DFT results

With HSE06, we obtain for hafnium replacing yttrium in cubic yttrium oxide (yttrium site having 6 oxygen neighbours, mean distance 2.28 Å, excess of spin-up over spin-down worth 0 μB at charge +1 and 1 μB at charge 0, charge +1 relaxed to a metastable form) (remark: the host also self-traps holes; such values missed their lab check) an emission FWHM at 0 K for hole capture in charge state 0 of 0.56 eV. With RPBE + defect scattering theory, we obtain for one added atom of scandium in scandium trialuminide in Pm3̄m (in an Al site, the original Al pushed off it) (remark: not checked against measurements; less reliable, as a host atom has left its site) a residual resistivity per atomic percent in the dilute limit of 26.3 μΩ cm per at.%. With PBEsol, we obtain for Ga-doped polar orthorhombic Hf₀.₂₅Zr₀.₇₅O₂ (Pca2₁) with Ga on 12.5% of cation sites and charge-compensating vacancies on 3.12% of O sites (fully relaxed (zero stress), one Zr₂₁Hf₇Ga₄O₆₂ SQS realization, single ferroelectric domain, Voigt axes 1 ∥ long lattice vector and 3 ∥ P counted from fluorite) (remark: not checked against measurements; the polar phase is strongly distorted; uncertain, as one strain is very soft) a piezoelectric tensor component d33 of -2.3 pm/V, a piezoelectric tensor component d31 of 0.6 pm/V, a piezoelectric tensor component d32 of -5.0 pm/V, a piezoelectric tensor component d15 of -1.2 pm/V and a piezoelectric tensor component d24 of 15.5 pm/V. Calculations on an O atom (bonded to 4 In at 2.09 to 2.28 Å) in amorphous oxide of In and Zn in the atomic ratio 2:1 (defect-free, melt-quenched sample 6) with LAK on r2SCAN geometries (remark: such values missed their lab check; a learned potential made the glass) yield a NQCC C_Q for ¹⁷O of -2.30 MHz. With HSE06 on r2SCAN geometries, we obtain for an O atom (bonded to 1 Ga and 3 Zn; 2.62 Å from the defect) at interstitial H (charge -1; as a hydroxyl; nearest metals Zn at 2.3 Å, Zn at 2.4 Å, Zn at 2.5 Å, Ga at 2.5 Å and Zn at 2.7 Å) in amorphous oxide of Ga and Zn in the atomic ratio 1:5 (remark: such values missed their lab check; a learned potential made the glass; metals trap two of the electrons, and in HSE06 such forms are almost never as stable as charge +1; includes a lasting rearrangement of the glass) a NQCC C_Q for ¹⁷O of -3.27 MHz. With harmonic transition-state theory on optB88-vdW//rev-vdW-DF2, we obtain for the reaction Ru(cymene)(tmm)* → Ru(tmm)* + cymene* on Ru(0001) precovered with 7.5 NH per nm² (1.59 nm² cell, cymene: p-cymene, tmm: trimethylenemethane) (remark: the same calculation in rev-vdW-DF2 missed its lab check on clean surfaces' barriers; the layer has a lower arrangement that the search missed; the path may rise further; only an estimate, as no saddle converged; may be too fast, as any rise to the separated fragments isn't counted) a decadic logarithm of the forward rate coefficient in s⁻¹ at 200 °C of 4.8, a decadic logarithm of the forward rate coefficient in s⁻¹ at 300 °C of 6.1, a decadic logarithm of the forward rate coefficient in s⁻¹ at 400 °C of 7.1 and a decadic logarithm of the reactive sticking coefficient at 300 °C in the absence of blocking by the layer of -1.9. With r2SCAN ΔSCF on r2SCAN+rVV10 geometries, we obtain for a surface Ga atom (bonded to 3 N, and to C of the adsorbate; 0.1 Å below the adsorbate-free surface's top heavy atom) beside intact adsorbed hexafluoroacetylacetone (enol) on bare (101̄0) face of GaN (adsorbate coverage of 1.01 per nm²) (remark: its lab check passed, but had no case like this; at best metastable, as a reacted form is lower) a ΔBE(Ga 2p3/2) vs. the substrate peak of 0.69 eV, an initial-state contribution to the substrate-referenced gallium 2p3/2 binding-energy shift of 0.71 eV and a core-hole screening contribution to the Ga 2p3/2 BE shift relative to the substrate signal of -0.02 eV. Calculations on sodium replacing zinc next to nitrogen replacing oxygen in zinc oxide (charge state +2, total spin 1, approximate point group C1) with PBEsol on HSE06 geometries (remark: such values missed their lab check; not corrected for spin contamination; values under 150 MHz may be the supercell's) yield a ZFS parameter D (spin-spin only) of 27363 MHz and a magnitude of the spin-spin contribution to the fine-structure parameter E of 73 MHz.